Computed values

According to DFT-r2SCAN, ordered Mg0.25Hg0.25Zn0.5S (I-42m) has a maximum thickness-shear-mode (TSM) coupling coefficient k² of 3.8 %, a largest effective transverse piezoelectric coefficient of a clamped film of 0.35 C/m2 and a maximum harvesting FOM (e_31,f)²/(ε_0ε_r) of 1.4 GPa.

At the DFT-r2SCAN level, Sr2ZnGe2O7 melilite shows a maximum thickness-shear-mode (TSM) coupling coefficient k² of 0.5 %, a largest effective transverse piezoelectric coefficient of a clamped film of 0.15 C/m2 and a maximum harvesting FOM (e_31,f)²/(ε_0ε_r) of 0.3 GPa.

According to r2SCAN+rVV10 and r2SCAN, Sr2MgAs2 (Cmc21) has a maximum thickness-shear-mode (TSM) coupling coefficient k² of 5.9 %, a largest effective transverse piezoelectric coefficient of a clamped film of 0.60 C/m2 and a maximum harvesting FOM (e_31,f)²/(ε_0ε_r) of 2.9 GPa.

At the DFT-r2SCAN level, Ba2Ti6O11N2 (Cm) shows a maximum thickness-shear-mode (TSM) coupling coefficient k² of 0.7 %, a largest effective transverse piezoelectric coefficient of a clamped film of 0.51 C/m2 and a maximum harvesting FOM (e_31,f)²/(ε_0ε_r) of 0.58 GPa.

At the DFT-r2SCAN level, Na2ZnSiO4 (Pna21) shows a maximum thickness-shear-mode (TSM) coupling coefficient k² of 0.1 %, a largest effective transverse piezoelectric coefficient of a clamped film of 0.06 C/m2 and a maximum harvesting FOM (e_31,f)²/(ε_0ε_r) of 0.09 GPa.

At the DFT-r2SCAN level, tetragonal inverse spinel Zn2GeO4 shows a maximum thickness-shear-mode (TSM) coupling coefficient k² of 0.0 %, a largest effective transverse piezoelectric coefficient of a clamped film of 0.01 C/m2 and a maximum harvesting FOM (e_31,f)²/(ε_0ε_r) of 0 GPa.

At the r2SCAN+rVV10 and r2SCAN level, CdZn4Te4S (Imm2) shows a maximum thickness-shear-mode (TSM) coupling coefficient k² of 0.0 %, a largest effective transverse piezoelectric coefficient of a clamped film of 0.03 C/m2 and a maximum harvesting FOM (e_31,f)²/(ε_0ε_r) of 0 GPa.

At the DFT-r2SCAN level, LaSi3N5 (P212121) shows a maximum thickness-shear-mode (TSM) coupling coefficient k² of 1.4 %, a largest effective transverse piezoelectric coefficient of a clamped film of 0.50 C/m2 and a maximum harvesting FOM (e_31,f)²/(ε_0ε_r) of 1.8 GPa.